DFT (r2SCAN) run on ZrWC2 (P-6m2), (11-20) slab, 6.2 Å film finished: workfunction = 3.71 eV
DFT-PBEsol run on Si2GeSn (R3m), (11-20) slab, 8.1 Å film, hydrogen-capped finished: ionisation energy = 4.56 eV